Simulation summary

| crystal | case | functional | remark | result |
|---|---|---|---|---|
| Ir(111) with 1.0 O per nm² on its terrace | etch step *IrO2 + *O → IrO3(g) (the Ir is an adatom, and takes O from the terrace), 1.02 nm² cell | rev-vdW-DF2//r²SCAN+rVV10 | not checked against measurements | reaction energy excluding product desorption 0.92 eV |
| dissociation of adsorbed NH into adsorbed H and N on Al/Ir-terminated IrAl(110) | - | r²SCAN+rVV10//rev-vdW-DF2 | not checked against measurements | ΔE_rxn (species adsorbed separately) 0.35 eV |
| otherwise unpassivated InN(10-10) surface | reaction Mg(C5H5)2(g) + NH2* → NH(MgC5H5)* + C5H6(g) (exchange with a surface group; the two bonds swap partners) at a surface In atom, neighbouring N atom carrying H, lateral cell area 1.61 nm² | rev-vdW-DF2//r²SCAN+rVV10 | not checked against measurements; the surface rearranged as it relaxed | energy of reaction between isolated reactants and isolated products -0.38 eV; E_rxn with the gaseous product still adsorbed, relative to the separated reactants -1.27 eV; energy cost of desorbing the gaseous product from the surface 0.90 eV |
| Cu(111) (clean surface) | reaction AlMe3 → AlMe2* + Me* (AlMe3 = trimethylaluminium) at a full inhibitor layer of butanethiol (bound by BuSH → C4H9S* + ½ H2; 6.1 per nm²), 1.48 nm² periodic slab model | optB88-vdW//r²SCAN+rVV10 | not checked against measurements; the inhibitors move aside, over an unknown barrier | reaction energy to the adsorbed products, relative to the separated reactants 2.67 eV |